Simulation summary

When Y2CoZn (P4/mmm) is calculated with MACE-MPA-0 (machine-learned potential), the stiffness matrix element C44 is 33.34 GPa, the ν (Hill average) is 0.291, the isotropic aggregate VP is 4.450 km s⁻¹, the S-wave velocity of the polycrystalline material is 2.415 km s⁻¹ and the Debye temperature derived from elastic moduli is 291.1 K. When the (001) surface of SrTeO4 (P2/c) (10.6 Å film) is calculated with HSE06, the electron affinity χ is 3.30 eV.